{"compound": "Sc3Mg13", "space_group": "Amm2", "method": "r2SCAN", "small-sphere absorption in water over the 400–700 nm range [μm²/μm³]": 18, "small-sphere absorption in water over the 700–1350 nm range [μm²/μm³]": 3.6}